* β-Ga2O3 (C2/m) with Se on 5.56% of the O sites (3.2×10²¹ cm⁻³), periodic array of neutral dopants, site beside 3 Ga (1 of them tetrahedral), at the undoped r2SCAN lattice, no spin-orbit coupling: TASK on r2SCAN geometries (remark: not checked against measurements) root-mean-square matrix element for electron scattering by dopants, multiplied by the cell volume, at wavevector transfer 0.87 Å⁻¹ and 1.74 eV from the band edge 12 eV Å³
* O diffusion along the Σ7(321)[-111] STGB in fcc Au: r²SCAN (remark: this method missed its lab check) migration activation energy E<sub>m</sub> of the O interstitial along [-111] 0.29 eV, migration activation energy E<sub>m</sub> of the O interstitial along [1-45] 0.43 eV
* amorphous HfO<sub>2</sub> on an amorphous SiO<sub>2</sub> substrate, O atom (bonded to 3 Hf at 1.97 to 2.09 Å; 3.8 Å from the defect's centre; 3.2 Å into the amorphous HfO2 from the other interface) at an O vacancy (charge +1; spin moment 1 μB; 5.5 Å into the amorphous HfO2 from the interface) in a stack: PBEsol ΔSCF on HSE06 geometries (remark: atoms' shifts narrowly missed their lab check; one small model of the interface) initial-state part of the defect-induced O 1s BE shift (same atom, with vs. without the defect) 0.33 eV, O 1s chemical shift due to final-state effects, relative to the same atom in the defect-free system -0.07 eV
* B1 lead monoselenide, P<sub>i</sub>: r2SCAN+rVV10 (remark: this charge state isn't settled) Bader charge of the P atom in charge state +3 0.28 e, Bader charge of the P atom in charge state 0 -0.33 e, Bader charge of the P atom in charge state -1 -0.46 e
* GaN (gallium mononitride), Zn<sub>Ga</sub>–V<sub>N</sub> center, charge +1, spin 1/2, about Cs symmetry, nucleus: Ga with 3 N at 1.90 Å, with the most spin, mean of 2 alike: r2SCAN on HSE06 geometries (remark: this charge is never the stable one; the isotropic part lacks core polarization; in a test radical the isotropic part was over 25% off the all-electron value) isotropic hyperfine parameter a(⁶⁹Ga) 162 MHz, ⁶⁹Ga anisotropic hyperfine parameter b (A∥ = a + 2b) 34.5 MHz
* low-k organosilicate glass (SiCOH) with a 1:1 CH3:Si ratio (Si<sub>22</sub>C<sub>22</sub>O<sub>33</sub>H<sub>66</sub> supercell), reaction Si-O + H2S → Si-SH + H-O of one molecule with one Si-O bond, single typical site: bond length 1.61 Å, Si under attack with 3 O and 1 C neighbors, departing O with 2 Si neighbors and a bond angle of 149°: PBE0-D3(BJ) on r2SCAN+rVV10 geometries (remark: not checked against measurements; the glass is a bond-switching model) relative energy ΔE of the reactant complex (free gas + empty glass = 0) -0.45 eV
* bare α-Al2O3(0001), ligand transfer O* + CCl4 → O-CCl3* + Cl*, which hands Cl to a top Al atom (originally bonded to 3 O), 1.37 nm² cell: RPBE//r2SCAN+rVV10 (remark: not checked against measurements; other bonds change too; the saddle may be that of another motion) transition-state energy relative to the final state, E<sub>TS</sub> − E<sub>FS</sub> 3.29 eV
* α-quartz germanium(IV) oxide, F<sub>O</sub>–V<sub>O</sub> center, minimum-energy configuration at every charge state: DD-r2SCAN (remark: not checked against measurements) relaxation volume in charge state -1 with the Fermi level at the valence band maximum -16.8 Å3, relaxation volume for q = -1, E<sub>F</sub> at the CBM -24.4 Å3, slope of defect formation energy vs. (001) biaxial tensile strain, charge state -1, Fermi level at VBM 58 meV/%, rate of change of the formation energy with uniaxial-stress tensile strain along [100], q = -1, Fermi energy at the valence band edge, lowest value over orientations 8 meV/%, strain coefficient of the formation energy (tension positive) for uniaxial loading along [100] with free lateral relaxation, most positive over orientations, charge -1, Fermi level at E<sub>V</sub> 29 meV/%
* the reaction H2* → 2 H* on Ir(111) precovered with 5.8 I per nm², 1.03 nm² cell: RPBE//rev-vdW-DF2 (remark: an adsorbed state may be short-lived; only a state on top of the layer, and a chemisorbed one may have been missed; no saddle, as the path falls straight to the products) activation energy along the proposed path, from the adsorbed reactant 0.12 eV
* MgO (magnesium monoxide), N<sub>O</sub>–N<sub>O</sub> center, charge +3, spin 1/2, about C2v symmetry, nucleus: O with 6 Mg at 1.91 to 2.18 Å, 3.03 Å from the atom with the most spin, mean of 2 alike: HSE smallest-magnitude principal value of the ¹⁷O hyperfine tensor -0.30 MHz, intermediate-magnitude principal value of the ¹⁷O hyperfine tensor -0.45 MHz, ¹⁷O principal hyperfine coupling constant (largest in magnitude) -3.66 MHz, core correction A<sub>1c</sub> to the ¹⁷O Fermi-contact hyperfine coupling 0.67 MHz
* amorphous ternary oxide containing indium and zinc in a mole ratio of 2 to 1, O atom (neighbours In at 2.10 Å (which has 5 O), In at 2.11 Å (3 O), In at 2.29 Å (6 O); 2.41 Å from the defect) at an O vacancy (charge 0; the missing O was bonded to 4 In; nearest metals In at 1.7 Å, In at 2.4 Å, In at 2.5 Å, In at 2.8 Å and Zn at 3.7 Å): HSE06 on r2SCAN geometries (remark: such values missed their lab check; a learned potential made the glass; includes a lasting rearrangement of the glass) ¹⁷O quadrupole coupling C_Q (eQV_zz/h) 5.40 MHz, asymmetry parameter η of the electric field gradient tensor 0.78
* bare diamond(100), with symmetric dimers (2×1), C atom (in CH3; bonded to 3 H, and to C of the surface) of reacted SiMe3(NMe2) (split into C4H12NSi (on C) and CH3 (on C)), coverage 0.99 per nm²: PBEsol ΔSCF on r2SCAN+rVV10 geometries (remark: not checked against measurements; other products may be lower) binding-energy offset of the C 1s XPS peak from that of C bonded to 3 H and one Si in gas-phase N-(trimethylsilyl)dimethylamine 0.09 eV
* SiH3N(CH3)2 adsorbed on Si-terminated C54-TiSi2(111) precovered with 3.9 (Cp) per nm², slab area 1.82 × 10⁻¹⁴ cm² per cell: optB88-vdW//rev-vdW-DF2 (remark: the layer has a lower arrangement that the search missed; a rough estimate, and no saddle; the path's top lies elsewhere) adlayer penetration energy, referenced to the gas-phase molecule 1.41 eV
* monoclinic hafnium(IV) oxide in P2<sub>1</sub>/c, no. 14, Fe<sub>i</sub>, minimum-energy configuration at every charge state: DD-r2SCAN (remark: not checked against measurements) transition level ε(2+/3+) measured from the VBM 2.10 eV, pressure derivative of the (+3/+2) level position above the valence-band maximum 0 meV/GPa, pressure coefficient of the depth of the (+3/+2) charge transition level below the conduction band edge 8 meV/GPa
* the aqueous cleavage of the Al-O bond of Al(OH)2(H2O)-OAl(OH)2(H2O) (a cluster model of Al2O3) by H2O2 (keeping its O-O bond), 3 further explicit waters, etchant at 1 mol/L, a path on which the metal first binds the new group: DLPNO-CCSD(T)/CBS//B3LYP-D4 plus ωB97M-V/SMD solvation (remark: this method missed its lab check; the change with temperature is unreliable; the metal has fewer neighbors than in many solids, so may react far more easily than its film; the metal may hold too few waters; ωB97M-V's barriers on metals are below measured ones; forms with a further bridge, which can be much lower, were left out) log10 of the pseudo-first-order Eyring rate constant per bond in s⁻¹ at 80 °C and 1 mol/L etchant 4.1
* antipolar orthorhombic (Pbca) Hf0.5Zr0.5O2 with N on 3.12% of the anion sites and F on 3.12% of the anion sites, stress-free, one quasi-random Hf16Zr16O60N2F2 cell: r2SCAN+rVV10 average Bader charge of Hf 2.72 e, average Bader charge of Zr 2.68 e, average Bader charge of O -1.36 e, average Bader charge of N -1.70 e, average Bader charge of F -0.82 e
* O3≡Si• dangling bond near the SiO<sub>2</sub>/Si<sub>0.75</sub>Ge<sub>0.25</sub>(110) interface, with the Si<sub>0.75</sub>Ge<sub>0.25</sub> pseudomorphically strained to Si, 4.3 Å into the amorphous SiO2 from interface 2, total charge 0, reaction: Si-H + H′2 → Si-H′ + HH′: RPBE (remark: one path at one site in one model; the same calculation in HSE06 missed its lab check) forward barrier height 2.47 eV, back-reaction barrier, E<sub>b</sub>,rev 2.32 eV, reaction energy, ΔE 0.15 eV
* wurtzite AlN in P63mc, B on Al's site next to C on N's site, charge +2, spin 1/2, about Cs symmetry, nucleus: Al with 4 N at 1.86 to 2.02 Å, 3.13 Å from the atom with the most spin, mean of 2 alike: HSE (remark: the isotropic part lacks core polarization) smallest-magnitude principal component of A(²⁷Al) 30.3 MHz, ²⁷Al principal hyperfine constant A<sub>ii</sub> (middle in magnitude) 30.4 MHz, aluminum-27 A-tensor principal value with the largest magnitude 40.4 MHz
* zinc-blende GaAs in F-43m, interstitial Pt, charge +1, spin 1/2, about C1 symmetry, nucleus: As with 4 Ga at 2.41 to 2.47 Å, 3.93 Å from the atom with the most spin: PBEsol on HSE06 geometries arsenic-75 quadrupolar coupling constant C<sub>Q</sub> 23.7 MHz, local spin population from Voronoi analysis 0.028 electrons
* amorphous In-Ga-Zn oxide (In:Ga:Zn = 1:2:1), In atom (neighbours O at 2.04, 2.12, 2.15, 2.16, 2.21 and 2.61 Å; nearest metal Ga at 3.03 Å; 4.93 Å from the defect) at an O vacancy holding one H (charge 0; as H on metal; the missing O was bonded to 2 Ga and 1 Zn; nearest metals Zn at 1.7 Å, Ga at 1.9 Å, Ga at 1.9 Å, Ga at 3.1 Å and Zn at 3.3 Å): HSE06 on r2SCAN geometries (remark: a learned potential made the glass; it may ionize in a larger cell; this form is never the stable one in HSE06) spin-up minus spin-down s-electron count in the atomic PAW sphere 0.008 electrons, p component of the local spin magnetization in the PAW sphere 0.003 electrons, net spin of d character in the atom's projector augmented-wave sphere 0.001 electrons
* 4H-SiC in P63mc, Mg on Si's site next to a vacancy of C, 4H polytype, charge 0, on the C site with 4 Si at 1.88 to 1.90 Å and the Si site with 4 C at 1.88 to 1.89 Å, atom: Mg with 3 C at 2.08 to 2.10 Å, part of the defect: PBEsol ΔSCF on r2SCAN geometries (remark: such values missed their lab check, which had only other elements; the frozen core may make Mg's shifts 10 to 20% too large) ΔE<sub>B</sub>(Mg 2p) relative to Mg_Si (q = -2) 1.61 eV
* HfZrO<sub>4</sub> (hafnium zirconate) in Pc, no. 7, W<sub>Hf</sub>, polar orthorhombic phase, Hf and Zr in alternate (001) planes, charge -1, spin 3/2, about C1 symmetry, nucleus: Hf with 7 O at 2.04 to 2.24 Å, 3.42 Å from the atom with the most spin: r2SCAN on HSE06 geometries local spin population from Voronoi analysis 0.007 electrons
* trimethylsilylated α-cristobalite SiO<sub>2</sub>(101) (2.4 OSiMe3/nm², 2.4 OH/nm²), Al atom (bonded to H and 2 C, and to O of the surface) of intact adsorbed AlHMe2, θ = 0.61 nm⁻²: r2SCAN+rVV10 (remark: one of several forms of this termination) Al-H bond distance 1.61 angstrom, shortest Al–C bond length 1.97 angstrom, longest Al–C bond 1.98 angstrom, Al–O bond length to the surface 1.99 angstrom, height z (z = 0 at the top heavy atom of the adsorbate-free surface) -1.8 angstrom
* amorphous Ga<sub>2</sub>O<sub>3</sub>, O atom (bonded to 3 Ga; 3.07 Å from the defect) at an O vacancy holding one H (charge +1; as H on metal; the missing O was bonded to 3 Ga; nearest metals Ga at 1.9 Å, Ga at 1.9 Å, Ga at 2.2 Å, Ga at 3.2 Å and Ga at 3.4 Å): LAK on r2SCAN geometries (remark: such values missed their lab check; a learned potential made the glass) ¹⁷O quadrupole coupling C_Q (eQV_zz/h) 4.64 MHz